First-principles data

## TiN(111), with a full layer of O in the places of the next N, and H on one O in three, reaction Ru(C6H6)(chd) → C12H13Ru* + H* (by C-H scission; Ru(C6H6)(chd) = (benzene)(1,3-cyclohexadiene)ruthenium), 0.93 nm² cell
rev-vdW-DF2//r2SCAN+rVV10 results
remark: r2SCAN+rVV10 missed its lab check on barriers; a higher saddle may lie on the way; a structure isn't fully relaxed; other bonds change too
energy barrier with respect to the adsorbed state: 2.83 eV
apparent barrier (transition state vs. separated reactants): 2.01 eV

## clean ruthenium (0001) surface, reaction C6H9* + H2O → BuCCH + OH* at a full inhibitor layer of 1-hexyne (bound by BuCCH → C6H9* + ½ H2; 6.3 per nm²), 1.57 nm² cell
RPBE//r2SCAN+rVV10 results
remark: r2SCAN+rVV10 missed its lab check on layers' densities and losses; other bonds change too
reaction energy to the adsorbed products, relative to the separated reactants: 1.24 eV
E(separated products) − E(separated reactants): 0.05 eV
energy required to desorb the gaseous product: -1.19 eV

## bare W(110), reaction C6H5S* + H2O → PhSH + OH* at a full inhibitor layer of benzenethiol (bound by PhSH → C6H5S* + ½ H2; 2.0 per nm²), 1.48 nm² cell, gas at 10 Pa
transition-state theory on r2SCAN+rVV10 results
remark: this method missed its lab check on layers' densities and losses
log10 k_des (k_des in s⁻¹) for the gaseous product at 250 °C: -10.3
log10 γ (γ = reaction probability per collision) at 250 °C: -31.8

## amorphous HfO2 with 6.7 OH per nm², reaction O-H* + Hf(NMe2)4 → O-Hf(NMe2)3* + HNMe2 (Hf(NMe2)4 = tetrakis(dimethylamido)hafnium) at a full inhibitor layer of butanoic acid (bound by nPrCOOH + OH* → C4H7O2* + H2O; 5.0 per nm²), 1.19 nm² cell
r2SCAN+rVV10 results
remark: not checked against measurements; from a constrained structure, not a true saddle; one patch of a glass that a learned potential made
apparent barrier (transition state vs. separated reactants): 4.87 eV
energy barrier with respect to the adsorbed state: 5.57 eV
transition-state energy difference between the inhibited and uninhibited surfaces (inhibited − uninhibited, each at its best site): 6.93 eV